{"formula": "In3Ga3AlP7", "sg": "R3m", "xc": "DFT-PBEsol", "atomic volume [Å³ per atom]": 22}
{"formula": "Nb3Mo2Ru", "sg": "#123", "xc": "DFT (r2SCAN)", "unit-cell parameter a [Å]": 3.199, "unit cell dimension c [Å]": 9.622, "D_calc [g/cm³]": 9.643, "average nearest-neighbor distance ⟨dNN⟩ [Å]": 2.763, "mean bond length at the Ru site for 14-fold coordination [Å]": 2.954}
{"formula": "IrCu2Ga", "sg": "#123", "xc": "BLYP", "enthalpy of formation [eV per atom]": -0.1}
{"formula": "InGaAlBAs3N", "sg": "P1", "xc": "optB88-vdW", "me* [m_e]": 0.16}
{"formula": "NaSrIrH6", "sg": "#216", "xc": "DFT (LDA)", "enthalpy of formation [eV per atom]": -0.8}
{"formula": "Nb2TiAu2", "sg": "#139", "xc": "optB88-vdW", "remark": "doubtful: it includes the strain energy of another functional's geometry", "enthalpy of formation [eV per atom]": -0.1}
{"formula": "Ti2WIn", "sg": "P4/mmm", "case": "+3% uniaxial strain along [110]", "xc": "hybrid DFT (HSE06)", "calculated bandgap energy [eV]": 0.0}
{"formula": "Ba2Nb2O7", "sg": "#12", "case": "+3% uniaxial strain along [010]", "xc": "evGW0@r2SCAN", "calculated lowest direct band-gap energy E_dir [eV]": 5.991}
{"formula": "Ge2As2O", "sg": "#36", "xc": "DFT (LDA)", "atomic volume [Å³ per atom]": 20}
{"formula": "La2AuCu", "sg": "#6", "xc": "DFT-PBEsol", "enthalpy of formation [eV per atom]": -0.4}
{"formula": "Cs2Rb2HFBr2", "sg": "#10", "xc": "DFT (LDA)", "me* [m_e]": 1.10}
{"formula": "Zr2SSe2Te", "sg": "#8", "case": "-1.5% uniaxial strain along [010]", "xc": "HSE06+D3(BJ)", "calculated bandgap energy [eV]": 0.0}
{"formula": "Sn4SiS4Se6", "sg": "P3m1", "xc": "optB88-vdW", "enthalpy of formation [eV per atom]": -0.3}
{"formula": "NaLaHfO4", "sg": "P4/nmm", "case": "on the lattice of NaLaTiO4", "xc": "evGW0@r2SCAN", "calculated lowest direct band-gap energy E_dir [eV]": 5.688}
{"formula": "Au", "case": "+3% biaxial strain in the (111) plane", "measured": "unstrained Au (Fm-3m): resistivity = 2.2 μΩ cm (bulk value), electron–phonon coupling constant = 0.13 (femtosecond pump-probe reflectivity); unstrained Au (fcc, Fm-3m): resistivity = 2.2 μΩ cm (300 K)", "xc": "DFT-PBEsol", "phonon-limited in-plane resistivity ρab at room temperature [μΩ-cm]": 2.845, "e-ph resistivity at room temperature (I ∥ c) [μΩ-cm]": 2.446, "e-ph coupling constant": 0.192, "electron mean free path at room temperature [nm]": 32.75}
{"formula": "Hg2Zn3S5", "sg": "#160", "case": "+1% uniaxial strain along [11-20]", "xc": "DFT (r2SCAN)", "total energy per atom referenced to zero strain [meV per atom]": 0.435, "tension-positive uniaxial stress [GPa]": 0.632}